## amorphous In-Zn oxide (In:Zn = 1:5), Zn atom (bonded to 4 O; 2.72 Å from the defect) at interstitial H (charge -1; as a hydroxyl; nearest metals Zn at 2.4 Å, Zn at 2.4 Å, Zn at 2.4 Å, Zn at 2.6 Å and Zn at 2.7 Å)
LAK on r²SCAN geometries results
remark: such values missed their lab check; a learned potential made the glass; metals trap two of the electrons, and in HSE06 such forms are almost never as stable as charge +1; includes a lasting rearrangement of the glass
C_Q (e²qQ/h) of ⁶⁷Zn: 39.2 MHz

## a-In–Ga–Zn–O with cation ratio In:Ga:Zn = 1:3:6, Zn atom (bonded to 4 O; 3.57 Å from the defect) at an O vacancy with one H 2.5 Å away (charge -1; as H on metal; the missing O was bonded to 1 Ga and 2 Zn; the metals nearest to the vacant site are Zn at 1.3 Å, Ga at 1.7 Å, Ga at 2.8 Å, Zn at 2.9 Å and Zn at 3.4 Å)
r2SCAN results
remark: such values missed their lab check; a learned potential made the glass; metals trap two of the electrons, and in HSE06 such forms are almost never as stable as charge +1
C_Q (e²qQ/h) of ⁶⁷Zn: -13.5 MHz
quadrupolar asymmetry parameter ηQ: 0.59

## amorphous ternary oxide containing gallium and zinc in a mole ratio of 2 to 1, Zn atom (bonded to 4 O; 2.81 Å from the defect) at interstitial H (charge -1; as H on metal; nearest metals Ga at 1.6 Å, Zn at 2.1 Å, Zn at 2.8 Å, Ga at 2.9 Å and Zn at 3.5 Å)
LAK on r²SCAN geometries results
remark: such values missed their lab check; a learned potential made the glass; usually not the lowest form at this charge; includes a lasting rearrangement of the glass
C_Q (e²qQ/h) of ⁶⁷Zn: -14.3 MHz

## amorphous ternary oxide containing indium and zinc in a mole ratio of 1 to 3, Zn atom (bonded to 4 O; 3.05 Å from the defect) at interstitial H (charge +1; as a hydroxyl; nearest metals Zn at 2.4 Å, Zn at 2.5 Å, Zn at 2.7 Å, In at 2.8 Å and Zn at 3.0 Å)
LAK on r²SCAN geometries results
remark: such values missed their lab check; a learned potential made the glass
C_Q (e²qQ/h) of ⁶⁷Zn: -15.9 MHz

## a-In–Ga–Zn–O with cation ratio In:Ga:Zn = 2:1:2, Zn atom (bonded to 4 O; 3.38 Å from the defect) at an O vacancy (charge +2; the missing O was bonded to 2 In and 1 Ga; nearest metals Ga at 2.0 Å, In at 2.4 Å, In at 2.4 Å, Zn at 3.1 Å and Ga at 3.3 Å)
HSE06 on r²SCAN geometries results
remark: such values missed their lab check; a learned potential made the glass
C_Q (e²qQ/h) of ⁶⁷Zn: -23.7 MHz

## amorphous ternary oxide containing gallium and zinc in a mole ratio of 1 to 5, Zn atom (bonded to 4 O; 2.55 Å from the defect) at interstitial H (charge +1; as a hydroxyl; nearest metals Zn at 2.5 Å, Zn at 2.6 Å, Zn at 2.6 Å, Zn at 2.7 Å and Zn at 2.7 Å)
r2SCAN results
remark: such values missed their lab check; a learned potential made the glass; includes a lasting rearrangement of the glass
C_Q (e²qQ/h) of ⁶⁷Zn: 36.9 MHz
quadrupolar asymmetry parameter ηQ: 0.50

## amorphous ternary oxide containing indium and zinc in a mole ratio of 2 to 1, Zn atom (bonded to 5 O at 2.02 to 2.10 Å), quenched structure 3, no defects
r²SCAN with semicore states results
remark: such values missed their lab check; a learned potential made the glass
C_Q (e²qQ/h) of ⁶⁷Zn: 21.0 MHz

## a-In–Ga–Zn–O with cation ratio In:Ga:Zn = 2:1:3, Zn atom (bonded to 4 O; 3.98 Å from the defect) at an O vacancy holding one H (charge +1; as H on metal; the missing O was bonded to 2 In and 2 Zn; nearest metals Zn at 1.8 Å, In at 2.0 Å, In at 2.5 Å, Zn at 2.7 Å and In at 3.5 Å)
HSE06 on r²SCAN geometries results
remark: such values missed their lab check; a learned potential made the glass
C_Q (e²qQ/h) of ⁶⁷Zn: 26.2 MHz

## a-In–Ga–Zn–O with cation ratio In:Ga:Zn = 5:1:3, Zn atom (bonded to 4 O; 3.93 Å from the defect) at an O vacancy (charge 0; the missing O was bonded to 1 In, 1 Ga and 1 Zn; nearest metals Ga at 1.4 Å, Zn at 1.6 Å, In at 2.1 Å, Zn at 3.3 Å and Zn at 3.4 Å)
r2SCAN results
remark: such values missed their lab check; a learned potential made the glass
C_Q (e²qQ/h) of ⁶⁷Zn: -22.3 MHz
quadrupolar asymmetry parameter ηQ: 0.89

## amorphous Ga-Zn oxide (Ga:Zn = 1:2), Zn atom (bonded to 4 O at 1.93 to 2.09 Å) (the lower in coupling of 2 such), defect-free, quenched sample 7
LAK on r²SCAN geometries results
remark: such values missed their lab check; a learned potential made the glass
C_Q (e²qQ/h) of ⁶⁷Zn: -17.2 MHz

## amorphous ternary oxide containing indium and zinc in a mole ratio of 1 to 2, Zn atom (bonded to 3 O and 1 H; to 4 O without the defect; 1.82 Å from the defect) at an O vacancy holding one H (charge +1; as H on metal; the missing O was bonded to 4 Zn; nearest metals Zn at 1.8 Å, Zn at 1.8 Å, Zn at 2.0 Å, Zn at 2.4 Å and Zn at 3.1 Å)
r2SCAN results
remark: such values missed their lab check; a learned potential made the glass
C_Q (e²qQ/h) of ⁶⁷Zn: 21.7 MHz
quadrupolar asymmetry parameter ηQ: 0.44

## amorphous ternary oxide containing gallium and zinc in a mole ratio of 1 to 1, Zn atom (bonded to 4 O; 3.99 Å from the defect) at an O vacancy (charge 0; the missing O was bonded to 2 Ga and 1 Zn; nearest metals Ga at 1.6 Å, Zn at 1.7 Å, Ga at 2.8 Å, Zn at 3.0 Å and Ga at 3.2 Å)
LAK on r²SCAN geometries results
remark: such values missed their lab check; a learned potential made the glass
C_Q (e²qQ/h) of ⁶⁷Zn: 36.3 MHz

## amorphous In-Ga-Zn oxide (In:Ga:Zn = 1:1:4), Zn atom (bonded to 4 O; 2.04 Å from the defect) at an O vacancy (charge +2; the missing O was bonded to 4 Zn; nearest metals Zn at 1.9 Å, Zn at 2.0 Å, Zn at 2.2 Å, Zn at 2.5 Å and Zn at 3.4 Å)
HSE06 on r²SCAN geometries results
remark: such values missed their lab check; a learned potential made the glass; includes a lasting rearrangement of the glass
C_Q (e²qQ/h) of ⁶⁷Zn: 29.7 MHz